DFT results

* In-Ga-Zn oxide (amorphous, 5:1:6 metal atomic ratio), Zn atom (bonded to 4 O at 2.00 to 2.07 Å), quenched, defect-free, sample ID 5: r2SCAN meta-GGA (remark: such values missed their lab check; a learned potential made the glass) C_Q(⁶⁷Zn) 31.7 MHz, asymmetry parameter of the nuclear quadrupole interaction 0.09
* zinc-blende GaP (F-43m), Zn on Ga's site next to a vacancy of P, charge +1, spin 1/2, about C3v symmetry, nucleus: Ga with 4 P at 2.36 to 2.39 Å, 3.7 Å from the atom with the most spin, mean of 3 alike: HSE06 hybrid DFT (remark: this charge is never the stable one; the isotropic part lacks core polarization) ⁶⁹Ga principal hyperfine coupling constant (smallest in magnitude) 21.1 MHz, gallium-69 hyperfine parameter along the principal axis of second-strongest coupling 21.6 MHz, ⁶⁹Ga principal hyperfine coupling constant (largest in magnitude) 27.4 MHz
* 4H-SiC, H in an interstitial position complexed with Ge on the Si site ($\mathrm{H_{i}}$–$\mathrm{Ge_{Si}}$), at the k site of Si, total magnetic moment 1 μ_B for q = 0 and 0 μ_B for q = -1: r2SCAN meta-GGA (remark: one charge is never the lowest (negative U); the pair isn't bound at some charges; this method missed its lab check) (0/-1) thermodynamic transition level above the valence band edge 0.83 eV, (0/-1) thermodynamic transition level below the conduction band edge 1.77 eV
* cubic diamond (C), Pd at a substitutional site ($\mathrm{Pd_{C}}$), charge +1, spin 1/2, about C3v symmetry, nucleus: C with 4 C at 1.52 to 1.54 Å, 3.64 Å from the atom with the most spin, mean of 3 alike: HSE06 hybrid DFT smallest-magnitude principal value of the ¹³C hyperfine tensor 7.25 MHz, middle principal component of the carbon-13 HFC tensor (ordered by magnitude) 7.36 MHz, largest-magnitude principal value of the ¹³C hyperfine tensor 11.6 MHz, core-polarization contribution to the ¹³C isotropic hyperfine coupling constant -1.10 MHz
* TS-1 of Si-Si bond breaking by water in the silicon model cluster SiF$_{3}$-Si(OH)$_{3}$ in aqueous solution, 3 further explicit waters, in pure water, associative path; at this point: Si-O forms and 2 H transfers: B3LYP-D4/C-PCM internuclear distance of the scissile Si–Si bond to the leaving group 2.362 Å, absolute value of the imaginary frequency 455 1/cm, length of the forming Si–O bond 1.780 Å, angle between the incoming and leaving groups at the reaction center 89 deg
* the transition state of the gas-phase ligand exchange Ti(CH3)Cl3 + Al(C2H5)3 → Ti(C2H5)Cl3 + Al(C2H5)2(CH3), singlet path, step 2 of 2: ωB97X-D3(BJ) d(Ti–C) for the bond broken by the reaction 3.09 Å, MBO(Ti–C) for the bond broken during the reaction 0.12, d(Al–C) for the bond broken by the reaction 2.67 Å, MBO(Al–C) for the bond broken during the reaction 0.07, Ti–C separation for the bond created by the reaction 2.06 Å, Mayer bond order of the Ti–C bond formed in the reaction 1.06
* interstitial O near the interface of SiO2 on 4H-SiC(11-20), 0.4 Å into the amorphous SiO2 from interface 2, bonded to 1 C + 2 Si at charge 0, bonded to 2 Si at charge -2, Fermi level at the VBM of 4H-SiC, against O2 molecules: HISS (remark: one site in one model; its rebonding leaves an atom further out short of a bond; its depth differs with its charge; not checked against measurements) E^f (q = -1) 2.65 eV
* monoclinic HfO$_{2}$, Si on the Hf site complexed with C on the O site ($\mathrm{Si_{Hf}}$–$\mathrm{C_{O}}$), 4-coordinate O site, mean O–Hf bond length 2.20 Å, spin-only moments 0 μB (charge +2) and 1 μB (charge +1), charge +2 in a higher-lying local minimum: DD-r²SCAN (remark: it has rearranged away from the named sites; one charge is never the lowest (negative U); such values missed their lab check) vertical transition energy for radiative electron capture, initial charge state +2 2.57 eV, vertical defect-to-conduction-band transition energy, initial charge +1 5.18 eV
* bare GaN(10-10), ordered monolayer of the phosphonic acid C12H24F3O3P (R-PO(OH)2 → RPO3H* + H*, R = 12,12,12-trifluorododecyl, H* on a surface anion), 4.06 molecules per nm², 2 per cell: optB88-vdW on rev-vdW-DF2 geometries (remark: this kind of calculation missed its lab check; such changes were mostly too negative; protons moved, so the layer isn't quite the equation's product) coating-induced work function change Δφ from the vacuum level shift under flat-band conditions 2.09 eV
* near-interface As_Si in the SiO$_{2}$/Si$_{3}$N$_{4}$ system, at a depth of 1.1 Å in amorphous SiO$_{2}$ from interface 2, with 1 N and 3 O nearest neighbors: HSE06 hybrid DFT (remark: one site in one model; this method missed its lab check) isotropic HFCC (75As) of the atom with the largest spin population, charge state 0 3701.5 MHz
* GaAs (F-43m), S_As at the As core of the Frank partial bounding an intrinsic stacking fault, partial with b = 1/3⟨111⟩ bounding a (111) stacking fault, ξ ∥ ⟨110⟩, lowest-energy core of those found, 1 defect per 16.0 Å of line length: r2SCAN meta-GGA (remark: not checked against measurements; includes the potential of a charged line, which depends on the cell) Fermi level above the bulk VBM at which the defect at the core changes between charge states +1 and -1 0.66 eV
* epitaxial Al$_{0.25}$Ga$_{0.75}$N on GaN(0001) with no misfit strain relaxation, Ga atom (bonded to 3 N at 1.88 to 1.89 Å and 1 F at 2.19 Å; bonded to the added F; 0.9 Å into the GaN from the interface at the Ga face (0001) of GaN) at an N vacancy with added F (charge +2; 1.6 Å into the GaN from the interface at the Ga face (0001) of GaN) in a stack: PBEsol ΔSCF on HSE06 geometries (remark: atoms' shifts narrowly missed their lab check; one small model of the interface; the alloy is an ordered stand-in) Ga 2p binding energy minus its average over interior sites of the GaN without the defect 1.47 eV, Ga 2p initial-state shift with respect to the average binding energy in the interior of the GaN without the defect 1.44 eV, total Ga 2p BE shift minus its initial-state part (ref. mean line inside defect-free GaN) 0.03 eV
* the reaction SiH4* → SiH3* + H* on Si-terminated TaSi2(10-12) precovered with 9.2 Cl per nm², 1.53 nm² cell: RPBE//rev-vdW-DF2 (remark: the surface itself rearranges; an adsorbed state may be short-lived; the layer has a lower arrangement that the search missed; the layer rearranges into a higher form than its reference, and a lower one may exist; may include a further rebuilding of the surface; the layer is metastable; the reactant is unbound in this method, so this means little; the top lies below the separated reactants or products) E$_{TS}$ − E$_{IS}$, with the adsorbed reactant as initial state 1.64 eV
* the reaction cyclo[CH(SiI2)CHCHCHCH]* → cyclo[CH(SiI)CHCHCHCH]* + I* on Si-terminated C49-TiSi2(021) (axes a < c < b): harmonic transition-state theory on optB88-vdW//rev-vdW-DF2 (remark: the same calculation in rev-vdW-DF2 missed its lab check on barriers) decadic logarithm of the forward rate coefficient in s⁻¹ at 200 °C 13.0, decadic logarithm of the forward rate coefficient in s⁻¹ at 300 °C 13.0, decadic logarithm of the forward rate coefficient in s⁻¹ at 400 °C 13.1, 300 °C reverse rate constant per site at unit coverages, log10(k/s⁻¹) 3.6
* shorted capacitor of wurtzite Al0.67Sc0.33N (0001) on Ti-ended TiN(111) and under W(110), 8 cation planes thick, ordered alloy with zigzag chains of the rarer cation, rock-salt TiN and bcc W strained to fit the film, abrupt single-domain model, polarized away from the top interface, planes counted from the interface that the polarization points away from: r²SCAN+rVV10 (remark: not checked against measurements; the bottom electrode is strained by up to 5.6%) PDOS of cation plane 1 at the Fermi level 0.051 per eV per cation, PDOS of cation plane 2 at the Fermi level 0.0046 per eV per cation, PDOS of cation plane 3 at the Fermi level 0.00061 per eV per cation, PDOS of cation plane 4 at the Fermi level 0.00010 per eV per cation, PDOS of cation plane 5 at the Fermi level 0.00024 per eV per cation, PDOS of cation plane 6 at the Fermi level 0.0010 per eV per cation
* BP (F-43m) with Cd on 6.25% of the B sites (2.7×10²¹ cm⁻³), periodic array of neutral dopants, at the undoped r2SCAN lattice, no spin-orbit coupling: r2SCAN meta-GGA (remark: not checked against measurements; its carriers are neither clearly free nor bound) ΔE$_{C}$ on doping (host-core aligned) 0.188 eV, spectral weight retained by the conduction band edge 89 %, Cd-projected weight of the conduction-band edge 5.5 %